{"compound": "shorted parallel-plate capacitor made of (0001)-oriented WZ Al₀.₇₅Y₀.₂₅N and (111)-oriented, zirconium-terminated ZrN electrodes", "system": "8 cation planes thick, ordered alloy with zigzag chains of the rarer cation, rock-salt ZrN strained to fit the film, abrupt single-domain model, at the interface that the polarization points away from", "method": "r2SCAN+rVV10", "remark": "not checked against measurements", "areal number density of film N to electrode Zr contacts [per nm²]": 32.2, "length of the shortest contact between nitrogen in the film and zirconium in the electrode [Å]": 2.36, "average N–Zr contact length (N in the film, Zr in the electrode) [Å]": 2.52, "areal number density of film Al to electrode Zr contacts [per nm²]": 24.2, "length of the shortest contact between aluminum in the film and zirconium in the electrode [Å]": 2.97, "average Al–Zr contact length (Al in the film, Zr in the electrode) [Å]": 2.99}